First-principles data

formula, case, functional, remark, result
the aqueous equilibrium [Ru(H2O)6]²⁺ + C2H7NO ⇌ [Ru(C2H7NO)(H2O)4]²⁺ + 2 H2O, "ligand, in any protonation state: ethanolamine", ωB97M-V/SMD//B3LYP-D4 with 12 explicit outer waters, this method missed its lab check; the method's mean absolute error on like measurements is 1.8 log units; a structure keeps a stray imaginary mode, log10 of the binding constant at 25 °C 10.1; standard Gibbs energy of reaction at 25 °C -57.9 kJ/mol
Mg-substituted m-phase HfO2 (P21/c) with a Mg cation fraction of 3.12% and a compensating O-vacancy fraction of 1.56%, "film constrained in plane to the (001) net of the polar phase, biaxially strained by +1%, own lowest-energy orientation, alloy modeled by one Hf31MgO63 SQS", r2SCAN+rVV10, not checked against measurements, "mean static permittivity (at fixed strain) 17.6; static permittivity normal to the film (at fixed strain, with its long axis along the film's normal and its twofold axis in the film's plane) 14.8; mean optical permittivity 4.53; lowest principal static permittivity (at fixed strain) 14.5; middle principal static permittivity (at fixed strain) 19.0; highest principal static permittivity (at fixed strain) 19.2"
"HexSH adsorbed on TiN(111), with a full layer of NH in the places of the next N", "coverage 0.68 per nm², intact", vdW-DF2, not checked against measurements; an idealized termination, adsorption energy (negative if bound) -0.63 eV
unmodified cobalt (0001), "ordered monolayer of the alkyne C14H26 (R-C≡CH → RCC* + ½ H2, R = dodecyl)", r2SCAN+rVV10 on rev-vdW-DF2 geometries, "not checked against measurements; a small difference, which magnifies errors", "reaction energy per added molecule (on going from 3.81 to 4.76 per nm², negative if favourable) -2.6 eV; reaction energy per added molecule (on going from 4.76 to 5.44 per nm², negative if favourable) -2.4 eV"
amorphous SiO2 with 4.1 OH per nm², "reaction OH* + aniline → NHPh* + H2O (surface group's replacement), 1.45 nm² cell", HSE06-D3(BJ)//r2SCAN+rVV10, not checked against measurements; one patch of a glass that a learned potential made, "adsorption energy before reaction (negative if bound) -1.16 eV; reaction energy (from the separated reactants to the separated products) 0.23 eV; reaction energy (from the separated reactants to the separated products, at the best site found) 0.01 eV; reaction energy (from the separated reactants to the adsorbed products, before desorption) -0.22 eV; desorption energy of the gaseous product 0.45 eV"
"Pt(MeCp)Me3 adsorbed on hydroxylated anatase TiO2(001), with 4.7 terminal OH per nm²", molecularly adsorbed at 0.78 per nm², RPBE-D3//r2SCAN+rVV10, not checked against measurements; the real surface's reconstruction is left out, adsorption energy (negative if bound) -0.83 eV
appearance of Cl⁺ from gaseous MoSCl under electron impact (co-products: MoS + 2 e⁻), -, B2GP-PLYP-D3(BJ)//ωB97X-D3(BJ), not checked against measurements, thermochemical threshold energy at 0 K 17.46 eV
"Si(111), with one H on each top Si atom", "etch step (*Si)3Si• + CH2F2(g) → (*Si)3SiF + CH2F(g) (the dangling bond taking F from CH2F2), 1.15 nm² cell", r2SCAN+rVV10, -, zero-point correction to the activation barrier (from the adsorbed state) -0.08 eV; zero-point correction to the transition-state energy (relative to the separated reactants) -0.07 eV; zero-point correction to the adsorption energy before reaction 0.01 eV; zero-point correction to the reaction energy (from the separated reactants to the separated products) -0.15 eV
OsBr(g) + e⁻ → Os(g) + Br⁻(g), -, PBE0-D3(BJ)//ωB97X-D3(BJ), "not checked against measurements; includes a large, rough spin-orbit shift", thermochemical threshold energy at 0 K -0.07 eV
aqueous cleavage of the Si-Si bond of Si(SiH3)(PH2)(OH)-SiH3 (a cluster model of silicon with phosphorus) by OH⁻, "with 3 extra explicit water molecules and 1 M etchant, via an associative route", DLPNO-CCSD(T)/CBS//B3LYP-D4 plus ωB97M-V/SMD solvation, this method missed its lab check, "Gibbs energy barrier at 25 °C (largest rise from the reactants or any minimum reached first) 68.6 kJ/mol; log10 of the Eyring rate per bond in s⁻¹ (25 °C, 1 mol/L of etchant) 0.8"
gaseous GaBr⁻, "doublet, anion of: gallium monobromide", ωB97X-D3(BJ), -, Ga-Br distance 2.541 Å
bare SnO2 rutile (110), "etch step Cl2(g) → Cl (on 1 O) + Cl (on 1 Sn) (Cl2 breaking its Cl-Cl bond), simulation cell of 1.29 nm²", r2SCAN+rVV10, sensitive to the slab's thickness, "highest occupied level of the slab (before the step, relative to vacuum) -7.83 eV; lowest unoccupied level of the slab (before the step, relative to vacuum) -6.43 eV; change in the cell's outward dipole (at the transition state, from the surface before the step) 0.02 e Å"